{"compound": "Sr₃Mn₂NiO₉", "space_group": "P3̄m1", "method": "PET-OMat-S (machine-learned potential)", "remark": "doubtful: the cell and its end members may not have kept one structure", "excess enthalpy over a mechanical mixture of Pm3̄m SrNiO₃ and Pm3̄m SrMnO₃ [meV atom⁻¹]": -25.62}